Compound  Symmetry  System  Theory  Remark  Result  expt.
Mg2CdS3  Fdd2  temperature: 300 K  r2SCAN meta-GGA  -  cubic anharmonic force as a percentage of the harmonic force at classical thermal displacements 21; 100 × τ_4ph⁻¹/τ_total⁻¹ for heat-carrying modes 12  -
Ca(PF6)F  P-1  -  r2SCAN meta-GGA  -  mean atomic volume 11.8 Å3/atom  -
YScO3  Ibca  -  r2SCAN meta-GGA  -  clamped-ion dielectric permittivity ε(∞) 4.02; ε_ionic 12.0; refr. index 2.00; birefringence Δn 0.013; sub-bandgap reflectance 0.112; optical polarizability 8.01 Å³ per formula unit  -
Y(SeO4)F  C2/m  n-type carriers  r²SCAN+SOC  -  thermoelectric power at 900 K and a carrier density of 1e+18 cm⁻³ -719 μV/K; thermoelectric power at 900 K and a carrier density of 1e+19 cm⁻³ -521 μV/K; thermoelectric power at 900 K and a carrier density of 1e+20 cm⁻³ -327 μV/K; thermoelectric power at 900 K and a carrier density of 1e+21 cm⁻³ -149 μV/K  -
Ca2Al2SiO7  P2_1  temperature: 300 K  r2SCAN meta-GGA  -  ω at 50% κph accumulation (100 nm grains) 98 cm⁻¹; ω at 90% κph accumulation (100 nm grains) 421 cm⁻¹  -
Sr2PdO3  Immm  -  r²SCAN+SOC  The undoped crystal's own electrons and holes change the coefficient by 10 μV/K or more up to 10¹⁹ per cm³ at 600 K and up to 10²⁰ at 900 K, and the second set's often at heavier doping and lower temperature too. Those values, of which some even have their sign reversed, hang on the gap, and on giving electrons and holes the same relaxation time. r2SCAN usually makes a gap too narrow. HSE06 gives these bands a gap of 2.03 eV  relaxation-time-normalized electrical conductivity of the undoped crystal at 300 K 0.00021 ×10¹⁸ per Ω m s; relaxation-time-normalized electrical conductivity of the undoped crystal at 600 K 0.14 ×10¹⁸ per Ω m s; relaxation-time-normalized electrical conductivity of the undoped crystal at 900 K 1.4 ×10¹⁸ per Ω m s  -
Y3Au3Bi4  I-43d  -  r²SCAN+rVV10 and r²SCAN  -  mean energy of the longitudinal polar phonons 14 meV  -
Sn(SeO3)2  Pa-3  -  r2SCAN meta-GGA  -  mean atomic volume 15.5 Å3/atom  -
Zn2Ge2As3P  C2  -  HSE06+SOC  -  S (undoped, 900 K) -315 μV/K  -
SmPtAl  Pnma  -  r2SCAN meta-GGA  -  superconducting critical temperature Tc at μ* = 0.10 without 4f magnetic moments 1.9 K; superconducting critical temperature Tc at μ* = 0.16 without 4f magnetic moments 0.70 K  -
InVO4  Cmcm  at 300 K  r2SCAN meta-GGA  -  upper cut-off frequency enclosing 50% of the integrated spectral thermal conductivity κ(ω) 55 cm⁻¹; upper cut-off frequency enclosing 90% of the integrated spectral thermal conductivity κ(ω) 162 cm⁻¹  -
CaCO3  P321  -  r2SCAN meta-GGA  -  maximum phonon wavenumber 1560 cm⁻¹; highest zone-centre LO frequency 1560 cm⁻¹; average phonon frequency 542 cm⁻¹; Debye temperature from the mean lattice vibrational frequency 1040 K; max. phononic bandgap width 311 cm⁻¹; zero-point energy correction 100.8 meV per atom  CaCO3 (R-3c): Debye temperature = 487 K (from elastic constants)